DFT results

LaCaS2 [R-3m, #166] / PBEsol / calculated E_gap 0.0 eV
NbH [Cccm] / PBEsol / polycrystalline transverse sound velocity 3.020 km s⁻¹ / elastic Debye temperature θ_D 466.8 K
InZn2AgO4 [I-42m, #121], -3% uniaxial deformation along [110] / PET-MAD-S 1.6 (machine-learned potential) / volume per atom 14 Å³ per atom
BiSc6As2Se3 [C2/m, #12] / HSE06 / calculated E_gap 0.0 eV
cubic perovskite rubidium magnesium trichloride, biaxial ε_∥ = +0.5%, (110) plane / AK13 / orientationally averaged electronic relative permittivity ε_r,∞ 2.374 / long-wavelength index of refraction (isotropic average) 1.541
RhFeBaP2 [I-4m2, #119] / r2SCAN / mean density of states in a window of roughly ±0.4 eV centred on E_F 0.438 states/eV per atom
Co9Al2Ga [Immm] / SevenNet-0 (machine-learned potential) / volume per atom 11 Å³ per atom
Sb2AlP2As [P-3m1] / r2SCAN / softest optical mode frequency at q = 0 (negative if unstable) -95.93 1/cm
AlGa2BSb4 [I-42m, #121] / r2SCAN-L / ΔE_f 0.0 eV atom⁻¹
Na2CaSiSe4 [I-42m] / PBEsol / static relative permittivity 14
ZnScTlSSe3 [P1] / SevenNet-l3i5 (machine-learned potential) / volume per atom 28 Å³ per atom
SnSTe [I212121], -3% uniaxial strain along [100] / WC / calculated E_gap 0.9 eV
beta-W-type InNb3 / r2SCAN / mean density of states in a window of roughly ±0.2 eV centred on E_F 1.483 states/eV per atom
NaSrBa2 [F-43m, #216] / rev-vdW-DF2 / volume per atom 53 Å³ per atom
PbCoIrMn [F-43m, #216], under 12 GPa pressure / LAK / volume per atom 15 Å³ per atom
B2 AlPt / r2SCAN / mean density of states in a window of roughly ±0.2 eV centred on E_F 0.308 states/eV per atom / avg. Fermi velocity v_F 10.86 10⁵ m/s